Task: estimate the r2SCAN+D4 result for LuCl$_2$ (P6$_3$/mmc).
Answer: largest site-resolved magnetic moment 0.28 μB, saturation magnetization 0.00 T and E(lowest non-FM order) − E(FM) -10 meV per magnetic atom

Task: estimate the r2SCAN+U result for CrTaO$_4$ (Cmmm).
Answer: largest site-resolved magnetic moment 2.45 μB, saturation magnetization 0.00 T and E(lowest non-FM order) − E(FM) -5.7 meV per magnetic atom

Task: estimate the r²SCAN result for Ac$_5$OsS$_4$ (I4/m).
Answer: largest site-resolved magnetic moment 0.09 μB, saturation magnetization 0.07 T and magnitude of the spin polarisation of the Fermi-level density of states 2 %

Task: estimate the r²SCAN result for Mg$_7$MnScGa$_8$Al$_7$O$_{32}$ (P1) (remark: the magnetic order is undecided).
Answer: largest site-resolved magnetic moment 4.11 μB, saturation magnetization 0.11 T and E(lowest non-FM order) − E(FM) 0.0 meV per magnetic atom

Q: What does r²SCAN give for SrCa$_{14}$Eu(O$_2$)$_{16}$ (Cm) (remark: the magnetic order is undecided)?
A: The largest site-resolved magnetic moment is 6.62 μB, the saturation magnetization is 0.14 T and the E(lowest non-FM order) − E(FM) is 0.0 meV per magnetic atom.

Task: estimate the PBEsol result for MnSi2 (I4/mmm).
Answer: largest site-resolved magnetic moment 1.02 μB, saturation magnetization 0.00 T, magnitude of the spin polarisation of the Fermi-level density of states 0.00 % and E(lowest non-FM order) − E(FM) -9 meV per magnetic atom

Task: estimate the r2SCAN+rVV10 result for Li$_2$Ru$_4$Ga$_3$ (I4/mmm).
Answer: largest site-resolved magnetic moment 1.07 μB, saturation magnetization 0.00 T, magnitude of the spin polarisation of the Fermi-level density of states 0.00 % and E(lowest non-FM order) − E(FM) -15 meV per magnetic atom

Task: estimate the HSEsol result for RhIn8Ag7Cs16Cl48 (Fm-3m, #225) (remark: the magnetic order is undecided).
Answer: largest site-resolved magnetic moment 1.58 μB and saturation magnetization 0.01 T